formula  case  method  remark  result
Si(111) with one H bonded to every outermost Si atom  etch step (*Si)SiH2Cl + HF(g) → *SiH + SiH2ClF(g) (HF breaking the last Si-Si back bond), 1.15 nm² cell  transition-state theory on rev-vdW-DF2//r²SCAN+rVV10  r2SCAN+rVV10 missed its lab check on barriers  log10 of the rate of crossing the barrier in s⁻¹ (from the gas at 1 Torr, per free site, 25 °C) -17.4; log10 of the rate of crossing the barrier in s⁻¹ (from the gas at 1 Torr, per free site, 250 °C) -8.8; log10 of the rate of crossing the barrier in s⁻¹ (from the gas at 1 Torr, per free site, 600 °C) -4.2; log10 of the rate constant of crossing the barrier in s⁻¹ (from the adsorbed state, 25 °C) -11.6; log10 of the rate constant of crossing the barrier in s⁻¹ (from the adsorbed state, 250 °C) -1.7
unpassivated, adsorbate-free Si(001) surface, 2×1  reaction PH3(g) → PH2* + H* (dissociative adsorption) at neighbouring atoms of two dimers in one row (bare Ge and bare Ge), 2.36 nm² cell  transition-state theory on HSE06-D3(BJ)//r²SCAN+rVV10  r2SCAN+rVV10 missed its lab check on barriers; a higher saddle may lie on the way; the path was followed in a higher electronic state  log10 of the rate of crossing the barrier in s⁻¹ (from the gas at 1 Torr, per free site, 400 °C) 3.7; log10 of the rate of crossing the barrier in s⁻¹ (from the gas at 1 Torr, per free site, 600 °C) 3.5; log10 of the rate of crossing the barrier in s⁻¹ (from the gas at 1 Torr, per free site, 800 °C) 3.3; log10 of the rate of crossing the barrier in s⁻¹ (from the gas at 1 Torr, per free site, 1000 °C) 3.3
fluorinated monoclinic HfO2(-111), with 18.3 F per nm²  ligand transfer F* + In(CH3)3 → CH3* + InF(CH3)2, which hands CH3 to a top Hf atom (originally bonded to 5 F and 3 O), 1.31 nm² cell  transition-state theory on ωB97M-V//r²SCAN+rVV10  r2SCAN+rVV10 missed its lab check on barriers; a barrierless path may exist; a lower path may exist; the products lie above the transition state; the starting site has a lower form; the surface is metastable, as it has a lower form  log10 of the rate of crossing the barrier in s⁻¹ (from the gas at 1 Torr, per free site, 150 °C) -0.3; log10 of the rate of crossing the barrier in s⁻¹ (from the gas at 1 Torr, per free site, 250 °C) -0.3; log10 of the rate of crossing the barrier in s⁻¹ (from the gas at 1 Torr, per free site, 350 °C) -0.3; log10 of the rate constant of crossing the barrier in s⁻¹ (from the adsorbed state, 150 °C) 4.5; log10 of the rate constant of crossing the barrier in s⁻¹ (from the adsorbed state, 250 °C) 5.8; log10 of the rate constant of crossing the barrier in s⁻¹ (from the adsorbed state, 350 °C) 6.6
bare tetragonal SrTiO3(001), TiO2-ended  etch step CF4(g) → CF2 (on 1 O) + 2 F (each on 1 Ti) (CF4 breaking its C-F bond), 1.21 nm² cell  transition-state theory on HSE06-D3(BJ)//r²SCAN+rVV10  not checked against measurements  log10 of the rate of crossing the barrier in s⁻¹ (from the gas at 1 Torr, per free site, 25 °C) -34.0; log10 of the rate of crossing the barrier in s⁻¹ (from the gas at 1 Torr, per free site, 250 °C) -18.6; log10 of the rate of crossing the barrier in s⁻¹ (from the gas at 1 Torr, per free site, 600 °C) -10.3; log10 of the rate constant of crossing the barrier in s⁻¹ (from the adsorbed state, 25 °C) -27.3; log10 of the rate constant of crossing the barrier in s⁻¹ (from the adsorbed state, 250 °C) -10.6; log10 of the rate constant of crossing the barrier in s⁻¹ (from the adsorbed state, 600 °C) -1.6
Cl-terminated Si(001)-(2×1) with one subsurface P atom directly below the reaction site  reaction SiH4(g) + Cl* → H* + SiH3Cl(g) (exchange with a surface group; the two bonds swap partners) at a surface Si atom, 2.36 nm² cell  transition-state theory on r²SCAN+rVV10  not checked against measurements  log10 of the rate of crossing the barrier in s⁻¹ (from the gas at 1 Torr, per free site, 400 °C) -8.1; log10 of the rate of crossing the barrier in s⁻¹ (from the gas at 1 Torr, per free site, 600 °C) -5.5; log10 of the rate of crossing the barrier in s⁻¹ (from the gas at 1 Torr, per free site, 800 °C) -3.8; log10 of the rate of crossing the barrier in s⁻¹ (from the gas at 1 Torr, per free site, 1000 °C) -2.6
clean β2(2×4) reconstruction of GaAs(001)  reaction H2(g) → H* + H* (dissociative adsorption) at the two atoms of one dimer (bare As and bare As), the dimer is a top one, 2.55 nm² cell  transition-state theory on ωB97M-V//r²SCAN+rVV10  r2SCAN+rVV10 missed its lab check on barriers  log10 of the rate of crossing the barrier in s⁻¹ (from the gas at 1 Torr, per free site, 400 °C) -17.4; log10 of the rate of crossing the barrier in s⁻¹ (from the gas at 1 Torr, per free site, 550 °C) -13.4; log10 of the rate of crossing the barrier in s⁻¹ (from the gas at 1 Torr, per free site, 700 °C) -10.6
bare α-MoO3(010)  ligand transfer O* + COCl2 → O-COCl* + Cl*, which hands Cl to a top Mo atom (originally bonded to 6 O), 1.29 nm² cell  transition-state theory on HSE06-D3(BJ)//r²SCAN+rVV10  not checked against measurements; the slab may be too thin  log10 of the rate of crossing the barrier in s⁻¹ (from the gas at 1 Torr, per free site, 150 °C) -19.7; log10 of the rate of crossing the barrier in s⁻¹ (from the gas at 1 Torr, per free site, 250 °C) -15.8; log10 of the rate of crossing the barrier in s⁻¹ (from the gas at 1 Torr, per free site, 350 °C) -13.0; log10 of the rate constant of crossing the barrier in s⁻¹ (from the adsorbed state, 150 °C) -11.6; log10 of the rate constant of crossing the barrier in s⁻¹ (from the adsorbed state, 250 °C) -7.0; log10 of the rate constant of crossing the barrier in s⁻¹ (from the adsorbed state, 350 °C) -4.0
α-cristobalite SiO2(101) with 4.9 single silanols per nm²  etch step (*O)3Si(OH) + HF(g) → (*O)2SiF(OH) + *OH (HF breaking the Si-O back bond), 1.63 nm² cell  transition-state theory on HSE06-D3(BJ)//r²SCAN+rVV10  r2SCAN+rVV10 missed its lab check on barriers; a higher saddle may lie on the way  log10 of the rate of crossing the barrier in s⁻¹ (from the gas at 1 Torr, per free site, 250 °C) -5.1; log10 of the rate of crossing the barrier in s⁻¹ (from the gas at 1 Torr, per free site, 600 °C) -2.2; log10 of the rate constant of crossing the barrier in s⁻¹ (from the adsorbed state, 25 °C) -10.8; log10 of the rate constant of crossing the barrier in s⁻¹ (from the adsorbed state, 250 °C) -0.8; log10 of the rate constant of crossing the barrier in s⁻¹ (from the adsorbed state, 600 °C) 4.5
adsorbate-free rutile-type TiO2(110)  etch step CF4(g) → CF3 (on 1 O and 1 Ti) + F (on 1 Ti) (CF4 breaking its C-F bond), 1.15 nm² cell  transition-state theory on HSE06-D3(BJ)//r²SCAN+rVV10  not checked against measurements; sensitive to the slab's thickness  log10 of the rate of crossing the barrier in s⁻¹ (from the gas at 1 Torr, per free site, 25 °C) -37.9; log10 of the rate of crossing the barrier in s⁻¹ (from the gas at 1 Torr, per free site, 250 °C) -20.6; log10 of the rate of crossing the barrier in s⁻¹ (from the gas at 1 Torr, per free site, 600 °C) -11.1; log10 of the rate constant of crossing the barrier in s⁻¹ (from the adsorbed state, 25 °C) -31.8; log10 of the rate constant of crossing the barrier in s⁻¹ (from the adsorbed state, 250 °C) -12.8; log10 of the rate constant of crossing the barrier in s⁻¹ (from the adsorbed state, 600 °C) -2.7
bare TiN(100)  etch step *NH + HCl(g) → Cl (on 1 Ti) + *NH-H (HCl splitting its H-Cl bond; once the site has reacted with 1 HCl), 1.16 nm² cell  transition-state theory on r²SCAN+rVV10  not checked against measurements; a barrierless path may exist  log10 of the rate of crossing the barrier in s⁻¹ (from the gas at 1 Torr, per free site, 250 °C) 4.1; log10 of the rate of crossing the barrier in s⁻¹ (from the gas at 1 Torr, per free site, 600 °C) 3.6; log10 of the rate constant of crossing the barrier in s⁻¹ (from the adsorbed state, 25 °C) 4.9; log10 of the rate constant of crossing the barrier in s⁻¹ (from the adsorbed state, 250 °C) 8.3; log10 of the rate constant of crossing the barrier in s⁻¹ (from the adsorbed state, 600 °C) 10.1
hydrogen-terminated germanium (110) with one Ge-H bond per top-layer atom  etch step (*Ge)(*GeH)2GeH + HF(g) → (*Ge)(*GeH)2GeF + H2(g) (HF replacing H), 1.36 nm² cell  transition-state theory on r²SCAN+rVV10  this method missed its lab check on barriers  log10 of the rate of crossing the barrier in s⁻¹ (from the gas at 1 Torr, per free site, 25 °C) -16.6; log10 of the rate of crossing the barrier in s⁻¹ (from the gas at 1 Torr, per free site, 250 °C) -8.0; log10 of the rate of crossing the barrier in s⁻¹ (from the gas at 1 Torr, per free site, 600 °C) -3.3; log10 of the rate constant of crossing the barrier in s⁻¹ (from the adsorbed state, 25 °C) -10.3
4H-SiC(0001), otherwise H-terminated  reaction CH3Cl(g) → CH3* + Cl* (dissociative adsorption) at two neighbouring top atoms (bare Si and bare Si), 0.98 nm² cell  transition-state theory on r²SCAN+rVV10  this method missed its lab check on barriers; a spin crossing wasn't calculated; its electronic state is in doubt  log10 of the rate of crossing the barrier in s⁻¹ (from the gas at 1 Torr, per free site, 1100 °C) 3.9; log10 of the rate of crossing the barrier in s⁻¹ (from the gas at 1 Torr, per free site, 1350 °C) 4.0; log10 of the rate of crossing the barrier in s⁻¹ (from the gas at 1 Torr, per free site, 1600 °C) 4.1
β-Si3N4(0001) terminated with 6.0 NH2/nm² and 6.0 NH/nm²  etch step (*N)2(*NH)Si(NH2) + COF2(g) → (*N)2(*NH)SiF + NH2(COF)(g) (COF2 replacing NH2), 1.50 nm² cell  transition-state theory on HSE06-D3(BJ)//r²SCAN+rVV10  r2SCAN+rVV10 missed its lab check on barriers; a barrierless path may exist  log10 of the rate of crossing the barrier in s⁻¹ (from the gas at 1 Torr, per free site, 25 °C) -3.3; log10 of the rate of crossing the barrier in s⁻¹ (from the gas at 1 Torr, per free site, 250 °C) -1.8; log10 of the rate of crossing the barrier in s⁻¹ (from the gas at 1 Torr, per free site, 600 °C) -0.9; log10 of the rate constant of crossing the barrier in s⁻¹ (from the adsorbed state, 25 °C) 1.6; log10 of the rate constant of crossing the barrier in s⁻¹ (from the adsorbed state, 250 °C) 6.2; log10 of the rate constant of crossing the barrier in s⁻¹ (from the adsorbed state, 600 °C) 8.7
H/AlN(000-1)  reaction SiH4(g) + H* → SiH3* + H2(g) (exchange with a surface group; the molecule's H atom bonds to the surface group's H atom, and the rest of the molecule stays on the surface) at a surface N atom, H on three top atoms in four, 1.00 nm² cell  transition-state theory on HSE06-D3(BJ)//r²SCAN+rVV10  not checked against measurements  log10 of the rate of crossing the barrier in s⁻¹ (from the gas at 1 Torr, per free site, 1100 °C) 1.9; log10 of the rate of crossing the barrier in s⁻¹ (from the gas at 1 Torr, per free site, 1350 °C) 2.1; log10 of the rate of crossing the barrier in s⁻¹ (from the gas at 1 Torr, per free site, 1600 °C) 2.3; log10 of the rate constant of crossing the barrier in s⁻¹ (from the adsorbed state, 1100 °C) 9.1; log10 of the rate constant of crossing the barrier in s⁻¹ (from the adsorbed state, 1350 °C) 9.4
Si0.75Ge0.25(001)-(2×1) with H background coverage around the reaction site, fully strained to Si (−1.0%)  reaction Si2H6(g) → SiH3* + SiH3* (dissociative adsorption; SiH3 goes to the Si atom and SiH3 to the Ge atom) at the two atoms of one dimer (bare Si and bare Ge), 2.36 nm² cell  transition-state theory on RPBE//r²SCAN+rVV10  r2SCAN+rVV10 missed its lab check on barriers; one random arrangement of the alloy  log10 of the rate of crossing the barrier in s⁻¹ (from the gas at 1 Torr, per free site, 400 °C) -5.0; log10 of the rate of crossing the barrier in s⁻¹ (from the gas at 1 Torr, per free site, 600 °C) -3.3; log10 of the rate of crossing the barrier in s⁻¹ (from the gas at 1 Torr, per free site, 800 °C) -2.2; log10 of the rate of crossing the barrier in s⁻¹ (from the gas at 1 Torr, per free site, 1000 °C) -1.5
pristine (111) facet of bixbyite-phase In2O3  etch step CF4(g) → CF3 (on 1 O) + F (on 2 In) (CF4 breaking its C-F bond), 1.78 nm² cell  transition-state theory on rev-vdW-DF2//r²SCAN+rVV10  not checked against measurements  log10 of the rate of crossing the barrier in s⁻¹ (from the gas at 1 Torr, per free site, 25 °C) -26.4; log10 of the rate of crossing the barrier in s⁻¹ (from the gas at 1 Torr, per free site, 250 °C) -14.1; log10 of the rate of crossing the barrier in s⁻¹ (from the gas at 1 Torr, per free site, 600 °C) -7.3; log10 of the rate constant of crossing the barrier in s⁻¹ (from the adsorbed state, 25 °C) -19.7; log10 of the rate constant of crossing the barrier in s⁻¹ (from the adsorbed state, 250 °C) -6.1
Si(001)-2×1 with H background coverage around the reaction site and one Ga atom just beneath that site  reaction Ge2H6(g) → GeH3* + GeH3* (dissociative adsorption) at the two atoms of one dimer (bare Si and bare Si), 2.36 nm² cell  transition-state theory on RPBE//r²SCAN+rVV10  r2SCAN+rVV10 missed its lab check on barriers  log10 of the rate of crossing the barrier in s⁻¹ (from the gas at 1 Torr, per free site, 400 °C) -3.4; log10 of the rate of crossing the barrier in s⁻¹ (from the gas at 1 Torr, per free site, 600 °C) -2.1; log10 of the rate of crossing the barrier in s⁻¹ (from the gas at 1 Torr, per free site, 800 °C) -1.3; log10 of the rate of crossing the barrier in s⁻¹ (from the gas at 1 Torr, per free site, 1000 °C) -0.6